intermetallic V3Cr4 (#148), Ta substitutional on vanadium (Ta_V), on 1 of 12 sublattice sites by N12 → density of states within about 0.4 eV of the Fermi level 0.915 states/eV per atom
intermetallic TaPd3 (#194) by r2SCAN+SOC → theoretical band gap 0.00 eV
YbTl3, (111) film, about 8 Å thick by PBEsol (remark: doubtful) → density of states within about 0.2 eV of the Fermi level 0.700 states/eV per atom
calcium nickel oxide (Ca2Ni3O8) (#12), (110) surface, 5.0 Å thick layer by HSEsol (remark: doubtful: it includes the strain energy of another functional's geometry) → surface energy 1.25 J/m²